Calculated properties

| Formula | Symmetry | Theory | Result |
|---|---|---|---|
| Ca6Al7O16 | I-43d | r2SCAN+rVV10 | shear modulus 54 GPa; Young's modulus 138 GPa |
| TaCsB2O6(010) surface | Pmn21 | r²SCAN | surface energy 0.5 J/m² |